SnAu4Ag2Ca (R-3m) / DFT (r2SCAN) / unscreened intraband plasma energy 5.35 eV / unscreened plasma energy (minimum over polarisation directions) 5.23 eV / ħω of the lowest plasmon 10.75 eV / plasmonic figure of merit −ε′/ε″ at 633 nm 0.80 / absorptance averaged over the solar spectrum in the opaque limit 27 % / daylight transmittance of a 10 nm film 20 %
W5V4Ti (P4/mmm) / DFT (r2SCAN) / shear modulus G 50.9 GPa / elastic modulus 143 GPa / ν 0.40 / crystal density 13.2 g/cc / bulk modulus (K) 242 GPa / universal anisotropic index 0.54
RuW2Ta8 (C2/m) / DFT (r2SCAN) / V/N 17.1 A^3/atom
Ga2Pd2ScBa (P-3m1) / DFT (r2SCAN) / real permittivity ε′ at 633 nm -0.91 / ε2 at 633 nm 12
BaLi2Cl4 (I-42d) / hybrid DFT (HSE06) / computed band gap 6.93 eV
NaB6C6N12H30I (R-3) / r2SCAN+rVV10 / energy above the ground-state hull 295 meV per atom / cohesive energy per atom 4.11 eV per atom / crystal density 1.45 g/cc / formation energy per atom including spin-orbit coupling -0.284 eV per atom
V2SrNa2O7 (R32) / DFT (r2SCAN) / average electron effective mass 9.10 m₀
PuCaBa2O6 (C2/m) / DFT (r2SCAN) / energy above the ground-state hull 0.0 meV per atom / cohesive energy per atom 5.77 eV per atom / crystal density 6.76 g/cc / formation energy per atom including spin-orbit coupling -3.180 eV per atom [lab value: PuCaBa2O6 (phase not stated): formation enthalpy -3067.5 kJ/mol (single crystal, 298.15 K)]
BeLuKS3 (Cmcm) / DFT (r2SCAN) / nearest-neighbour Be–S distance 2.08 angstrom / nearest-neighbour Lu–S distance 2.65 angstrom / nearest-neighbour K–S distance 3.24 angstrom
AlIn3Pd4 (P4/mmm) / DFT (r2SCAN) / per-atom electron population of the occupied Pd(4d) states 9.4 / occupied Pd 4d band centre relative to EF -3.50 eV / per-atom electron population of the occupied In(5s) states 1.0 / occupied In 5s band centre relative to EF -6.83 eV / per-atom electron population of the occupied In(5p) states 2.1 / occupied In 5p band centre relative to EF -3.96 eV
YBi3V4O16 (C222) / r2SCAN with spin–orbit coupling / r2SCAN+SOC band gap 2.84 eV
IrFeBaAs2 (I-4m2) / r2SCAN with spin–orbit coupling / anisotropy constant K 14.0 MJ/m³ / magnetocrystalline anisotropy (MCA) 9.3 meV per magnetic atom
C10H16N10S2Zn (C2/c) / r2SCAN+rVV10 shifted to the HSE06 gap / refractive index nb at 589 nm 1.58 / RI at 589 nm (along a) 1.64 / refractive index at 589 nm normal to the ab plane 1.89
AlAuCu (Ama2) / DFT (r2SCAN) / real permittivity ε′ at 633 nm -9.2 / ε2 at 633 nm 17
Bi3Ca5F (I4/mcm) / r2SCAN+rVV10 / hole effective mass mh* in the (001) plane 0.22 m₀ / hole mass parallel to the c-axis 1.1 m₀
Ca6AsP2I3 (C2/m) / r2SCAN+rVV10 shifted to the HSE06 gap / refractive index at 589 nm normal to the ab plane 2.55 / refractive index nb at 589 nm 2.60 / RI at 589 nm (along a) 2.60